- gallium nitride GaN, V_N-Fe_Ga complex, charge 0, spin 2, about Cs symmetry, nucleus: Ga with 4 N at 1.92 to 1.96 Å, 3.16 Å from the atom with the most spin, mean of 4 alike: PBEsol on HSE06 geometries ⁶⁹Ga quadrupole coupling constant -6.23 MHz, spin-up minus spin-down electron count in the atom's Voronoi cell 0.012 electrons
- indium gallium zinc oxide InGaZnO4 (P2/m), V_Zn, Ga and Zn ordered in rows, charge +1, spin 1/2, about C1 symmetry, nucleus: Ga with 5 O at 1.86 to 2.07 Å, 2.88 Å from the atom with the most spin: PBEsol on HSE06 geometries (remark: the state is in doubt) ⁶⁹Ga quadrupole coupling constant 28.0 MHz, spin-up minus spin-down electron count in the atom's Voronoi cell 0.000 electrons
- beta-Ga2O3, V_Ga-N_O complex, charge -1, spin 1/2, on the Ga site with 4 O at a mean 1.84 Å and the O site with 3 Ga at a mean 1.87 Å, about C1 symmetry, nucleus: Ga with 5 O at 1.89 to 2.05 Å, 3.69 Å from the atom with the most spin: PBEsol on HSE06 geometries (remark: this charge is never the stable one) ⁶⁹Ga quadrupole coupling constant 21.5 MHz, spin-up minus spin-down electron count in the atom's Voronoi cell 0.009 electrons